DFT results

[HSE06 hybrid DFT] In3AlSb4 (P-43m): net magnetization = 0.00 μ_B/atom
[r2SCAN meta-GGA] La3AlO6 (Cmc2_1): net magnetization = 0.00 μ_B/atom
[optB86b-vdW] SrMg2N2 (P-3m1): net magnetization = 0.00 μ_B/atom
[HSE06+D3] Cu2GaAlTe4 (I-4): net magnetization = 0.00 μ_B/atom
[r2SCAN meta-GGA] NbNi2B2 (I4/mmm) (remark: the magnetic order is undecided): net magnetization = 0.00 μ_B/atom
[r2SCAN+rVV10] Sr3TaSb3O (Pnma): net magnetization = 0.00 μ_B/atom
[r2SCAN+rVV10] Zr4Pt2N (Fd-3m): net magnetization = 0.00 μ_B/atom
[r2SCAN meta-GGA] Ag2In3 (P-3m1): net magnetization = 0.00 μ_B/atom
[r2SCAN+rVV10] defect chalcopyrite CoGa2S4: net magnetization = 0.00 μ_B/atom
[optB88-vdW] DyICl2 (Cmcm) (remark: 4f moments left out): net magnetization = 0.00 μ_B/atom
[r2SCAN meta-GGA] LuHgPb (Cmmm): net magnetization = 0.00 μ_B/atom
[HSE06 hybrid DFT] Hg2SiS4 (I-42m): net magnetization = 0.00 μ_B/atom